First-principles data

Ga₂Te₂ClBr (P1), atomic ordering with P1 symmetry
functional: PET-OMat-S (machine-learned potential)
remark: doubtful: it includes the strain energy of another functional's geometry
relative energy vs. Cm ordering: -0.310 meV per atom

Ba2HfOS3 (Immm), +0.5% biaxial strain in the (001) plane
functional: evGW0@r²SCAN
calculated minimum direct band gap: 3.237 eV

Hf8Si (I4/mmm)
functional: HSE06
electronic density of states near the Fermi level (within about 0.2 eV): 0.720 states/eV per atom

UNi₂Ge₂ (uranium nickel germanide) (I4/mmm), (100) biaxial strain, ε = +1%
functional: PBEsol
c-axis length: 9.687 Å
calculated density: 10.72 g/cm^3
mean nearest-neighbor separation: 2.482 Å
minimum first-shell distance around Ge: 2.331 Å
maximum first-shell bond length around germanium: 2.449 Å
ε_⊥ (normal to the (100) plane): -1.229 %
experiment: unstrained UNi2Ge2 (ThCr2Si2 type, I4/mmm): a = 4.095, c = 9.478 Å

NiAs-type barium monoxide (P6₃/mmc)
functional: MS0
remark: doubtful
harmonic average of the effective mass of holes over crystal directions: 0.889 m₀

Cu₂SiS₂Te (Imm2)
functional: r²SCAN
cell volume per atom: 20.1 Å3/atom

C₄Cl₃CoO₄Ge (R3), P = 1 GPa
functional: SevenNet-l3i5+D3(BJ) (machine-learned potential)
remark: without LO-TO splitting
top zone-centre optical mode: 2109 cm^-1

Ru-Rh-Ni-Al compound Ru₃RhNiAl₅ (P4mm)
functional: PBEsol
elastic modulus C44: 119.3 GPa
Hill-averaged Poisson ratio: 0.272
longitudinal wave speed c_L in a polycrystal: 6.782 km s⁻¹
v_t (polycrystal): 3.795 km s⁻¹
θ_D from elastic constants: 536.2 K

C₄H₄Cl₂ (P-1)
functional: G0W0+BSE
binding energy of the lowest zero-momentum exciton: 0.889 eV
optical gap (lowest bright exciton): 4.728 eV
index of refraction at 589 nm (excitons included): 1.746

KClF₆ (R-3m), (11-20) biaxial strain, ε = +1.6%
functional: DSH
calculated minimum direct band gap: 7.170 eV

LiAg₂SbS₄ (I-42m)
functional: WC
elastic modulus C33: 64.33 GPa
elastic modulus C44: 16.80 GPa
Hill-averaged Poisson ratio: 0.399
longitudinal wave speed c_L in a polycrystal: 3.689 km s⁻¹
v_t (polycrystal): 1.514 km s⁻¹
θ_D from elastic constants: 179.0 K

YSc4GaN6 (P2/m), +4.5% uniaxial strain along [100], other dimensions held
functional: PBEsol
remark: doubtful: the gap is so narrow that the bands may be inverted
harmonic average of the effective mass of holes over crystal directions: 0.345 m₀

CrCo₃S₄ (chromium cobalt sulfide) (P-43m)
functional: r²SCAN
cell volume per atom: 16.4 Å3/atom

hcp Cu (P63/mmc), +4.5% biaxial strain in the (0001) plane
functional: sX-LDA
calculated band gap: 0.00 eV
experiment: unstrained Cu (phase not stated): band gap 0 eV (a metal, no gap)

Co2FePd (P4/nmm)
functional: HSE06
remark: doubtful: it includes the strain energy of another functional's geometry
formation energy from the elements: -0.26 eV atom⁻¹

YRhH6 (R-3m), -2% uniaxial strain along [0001]
functional: HSE06
cell volume per atom: 8.0 Å3/atom